Within PBE, SnSi3Ge4 (P3m1) is found to have an a-axis length of 4.057 Å and a c of 26.80 Å. A neutral gallium monovacancy (V_Ga) in CuGaI4 (I-4) (30-atom cell, from the pure elements) was studied in PBEsol+D3(BJ) (remark: doubtful: it includes the strain energy of another functional's geometry), where its energy of formation equals 3.44 eV. Within LDA, zinc incorporated on the gallium sublattice (Zn_Ga) in GaN (Cmc21) (under -1.2% of biaxial strain in the (11-20) plane, 1 in 16) (remark: doubtful) is found to have a total spin moment ms of the cell of 0.179 μ_B and a largest atomic spin magnetic moment of 0.023 μ_B. Ti12Al3InN4 (Im-3m) was studied in optB88-vdW, where its calculated VBM–CBM gap equals 0.00 eV. GaAl2P3 (Imm2) (under -2% of biaxial strain in the (100) plane ({110} on the underlying cubic axes)) was studied in PBEsol, where its a-axis length equals 3.785 Å, its b-axis lattice constant equals 3.915 Å and its c equals 16.04 Å. Within r2SCAN, gallium incorporated on the silicon sublattice (Ga_Si) (site 4 of 4) in SnSi4C3Ge2 (P3m1) (8.33% Ga) is found to have a density of electronic states g(E) within roughly 0.4 eV on either side of the Fermi level of 0.069 states/eV per atom. The (11-20) surface of PbSnSSe (R3m) (12.6 Å film) was studied in PBEsol, where its electron affinity (EA) equals 3.55 eV. A (10-10)-oriented surface of wurtzite ZnTe (P63mc) (14.8 Å film) was studied in PBEsol, where its γ_surf equals 0.30 J m-2. When ZnTe (F-43m) is measured, the surface energy is 0.56 J/m² ((110) face, fracture energy, fracture experiments). Within PBE+D3(BJ), a sheet of CdTeMoO6 (P-421m) (1 layer) (remark: doubtful) is found to have an orientationally averaged effective hole mass (harmonic average) of 7.981 m₀. A sheet of MgI2 was studied in LDA, where its valence band maximum below the vacuum level equals 6.40 eV. Within revTPSS, Rb2KNaS6 (Cm) (remark: doubtful: the cell and its end members may not have kept one structure) is found to have an alloy formation enthalpy from the Cmc21 parent compounds RbKS3 and RbNaS3 of 13.31 meV/atom. Within PBE, a (110)-oriented surface of fluorite-type Al2Cu (12.3 Å film) is found to have a γ_surf of 1.27 J m-2. Within HSE06, rocksalt CaTe (Fm-3m) is found to have a calculated smallest valence-to-conduction band gap at the same k-point of 3.513 eV. Within MACE-MPA-0 (machine-learned potential), MnSi2 (I4/mcm) is found to have a ΔHf of -0.24 eV atom⁻¹. ICl3F12 (Cm) was studied in PET-MAD-S 1.6+D3(BJ) (machine-learned potential), where its ΔHf equals -0.91 eV atom⁻¹. A (110)-oriented surface of Cu4OS (P-43m) (6.4 Å film) was studied in PBE+U (remark: doubtful: it includes the strain energy of another functional's geometry), where its γ_surf equals 0.52 J m-2. Within LDA, SnPbGeSi (Pmm2) is found to have an a-axis length of 4.130 Å, a b-axis lattice constant of 4.326 Å, a c of 6.294 Å, a density of 6.299 g/cm³, an average nearest-neighbour interatomic distance of 2.544 Å and an average nearest-neighbor distance around Sn (CN = 4) of 2.718 Å. A sheet of Sn2SSe3 (Pc) (1 layer) was studied in LDA (remark: doubtful), where its electron affinity (EA) equals 5.45 eV. Within PBE, a (100)-oriented surface of Ti2W3 (C2/m) (19.3 Å film) is found to have a density of electronic states g(E) within roughly 0.2 eV on either side of the Fermi level of 1.094 states/eV per atom. Within LDA, a (001)-oriented surface of B1 GeC (4.3 Å film) (remark: doubtful: it includes the strain energy of another functional's geometry) is found to have a γ_surf of 1.11 J m-2. Within r2SCAN, a (11-20)-oriented surface of Ge3C (R3m) (3.7 Å film) is found to have a valence band maximum below the vacuum level of 4.77 eV. A (11-20) film of Bi (about 9 Å thick, with Sn for the outermost Bi) was studied in HSE06 (remark: doubtful: this k-mesh is coarse for a metal), where its work function equals 4.24 eV. A (11-20)-oriented surface of ScZnAlO4 (R3m) (8.1 Å film) was studied in PBEsol, where its average nearest-neighbour interatomic distance equals 1.908 Å, its extent of the slab's atomic coordinates along the surface normal equals 6.933 Å and its minimum atomic pair distance r_min equals 1.816 Å. Within PET-OMat-S (machine-learned potential), a (110)-oriented surface of InPb4Te5 (I4/mmm) (6.4 Å film) is found to have a γ_surf of 0.09 J m-2.